First-principles data

## Mg6Pd2Zn in P-3m1, No. 164, (11-20) surface, 9.2 Å film
PBEsol results
E_vac − EF: 3.86 eV